Simulation summary

tetragonal SrHfO3 in I4/mcm, Ta substituting for Sr, 1 in 8 / r2SCAN (remark: doubtful) / substitutional energy 7.4 eV